DFT results

* NiAs-type SnCu(10-10) slab (P63/mmc, #194), 10.7-Å-thick slab: PBEsol surface formation energy 0.97 J/m2